Calculated properties

Task: estimate the PBEsol result for a neutral Ti vacancy (site 1 of 2) in Ti4CrN5 (R-3m) (40-atom cell).
Answer: N(E) within ~0.4 eV of EF 0.403 states/eV per atom, spin polarisation in the vicinity of the Fermi level 3.49 %, total magnetization of the cell 7.843 μB and largest on-site spin moment 1.936 μB

Q: What does HSE06 give for HgAsP (P3m1)?
A: The calculated energy gap is 0.0 eV.

Q: What does rev-vdW-DF2 give for a neutral Ti vacancy (site 1 of 2) in Ti2SnPtS8 (P3m1) (36-atom cell, from the pure elements) (remark: doubtful)?
A: The energy of formation is 7.4 eV.

Q: What does r2SCAN+SOC give for WIr₂In (#123)?
A: The ΔHf is -0.2 eV/atom.

Task: estimate the r²SCAN result for ZnTiO3 (P-1).
Answer: calculated energy gap 3.6 eV
As measured, ZnTiO3 (R-3) has a band gap of 3.1 eV.

Q: What does PBEsol+DMFT give for a neutral V_Ge center in Ta₂Mn₃Ge (#166) (supercell of 24 atoms)?
A: The maximum long-time d-shell magnetic moment in the paramagnetic phase is 1.408 μB and the instantaneous d-shell moment (maximum over sites) is 2.438 μB.

Task: estimate the r2SCAN+D3(BJ) result for a Li_Au center in A15 V₃Au (1 of 8 replaced).
Answer: N(E) within ~0.4 eV of EF 1.228 states/eV per atom

Q: What does r²SCAN give for ordered Cd₀.₂Zn₀.₈Te (#82)?
A: The conduction-band effective mass is 0.11 m_0.

Q: What does BEEF-vdW give for In₆GaSn₂ (#12) (remark: doubtful: it includes the strain energy of another functional's geometry)?
A: The ΔHf is 0.1 eV/atom.

Task: estimate the SevenNet-l3i5 (machine-learned potential) result for LaPdMnGe₂ (#119).
Answer: compression modulus 81 GPa

Task: estimate the PBEsol result for Mg₂CdZn₃S₆ (#157).
Answer: conduction-band effective mass 0.19 m_0

Q: What does HSE06 give for a (101̄0)-oriented Mg₂Ga surface (#155) (t_film = 7.7 Å)?
A: The calculated energy gap is 0.0 eV.

Task: estimate the r²SCAN result for ordered LaFeGe₀.₅Si₀.₅ (#99).
Answer: lattice parameter a 4.136 angstrom and unit-cell parameter c 7.130 angstrom

Task: estimate the MACE-MPA-0 (machine-learned potential) result for a neutral Pd_Ca center in Ca₂Pd₄InSb₃ (#115) (30-atom host supercell, chemical potentials taken from the elemental phases).
Answer: energy of formation 2.8 eV

Q: What does SCAN+rVV10 give for the (10-11) surface of AlB2 (P6/mmm) (14.2 Å film)?
A: The N(E) within ~0.2 eV of EF is 0.081 states/eV per atom.

Task: estimate the HSE06 result for a (010)-oriented Cs₂Pb₂STe₂ surface (#12) (t_film = 13.1 Å).
Answer: calculated direct band gap 1.476 eV